Computed values

r2SCAN+D3(BJ)-ATM+SOC run on C2H6Zn [P21/c] finished: volume = 9.4 A^3/atom